Within r2SCAN meta-GGA, Ti2MnPt3 [P4/mmm] is found to have a mean Bader effective charge QB of Ti of 1.43 e, a mean Bader effective charge QB of Mn of 0.90 e and a mean Bader effective charge QB of Pt of -1.26 e.
rhombohedral Bi2O6SrTe [R3] was studied in r2SCAN meta-GGA, where its C11 equals 90.4 GPa, its C12 equals 57.6 GPa, its C13 equals 17.3 GPa, its C33 equals 19.7 GPa, its C44 equals 26.5 GPa and its C14 equals -7.3 GPa.